## tetragonal LaCaSeS in P4mm, #99
SevenNet-0 (machine-learned potential) results
bulk modulus: 58 GPa

## tetragonal Ag2MgGeSe4 in I-42m, #121
DFT (r2SCAN) results
formation energy: -0.53 eV/atom

## orthorhombic CoHf5 in Cmmm, #65
DFT (r2SCAN) results
formation energy: -0.02 eV/atom

## tetragonal GeHf4C4Sn in I-4, #82
DFT (r2SCAN) results
remark: doubtful
mean electron effective mass: 0.86 m_e